First-principles data

Sr2Ca4Te3Se3 (C2/m) / AM05 (remark: doubtful: it includes the strain energy of another functional's geometry) / energy of mixing from SrCa2Te3 and SrCa2Se3 in the Immm structure: 22.64 meV/atom
Sr2Ca4Te5Se (C2/m) / HSE06 (remark: doubtful: it includes the strain energy of another functional's geometry) / energy of mixing from SrCa2Te3 and SrCa2Se3 in the Immm structure: 10.09 meV/atom